First-principles data

vdW-DF3-opt2 gives Ta5NbMo6 (Immm) a density of electronic states g(E) within roughly 0.4 eV on either side of the Fermi level of 0.728 states/eV per atom. r²SCAN gives SnGe4S2Se3 (R3m) (remark: doubtful: the gap is so narrow that the bands may be inverted) a direction-averaged hole mass m_h (harmonic mean) of 0.233 m_0. PBEsol+DMFT gives a Rb_Cs center in Cs2VCl4Br2 (I4/mmm) (substituted fraction x = 1/8) a max. long-lived d moment (PM state) of 1.094 μB and a largest instantaneous d-shell magnetic moment of 1.693 μB. GGA-PBEsol predicts that the In2GaN3(10-10) surface (P-3m1) (thickness t = 8.3 Å) has a work function of 5.09 eV.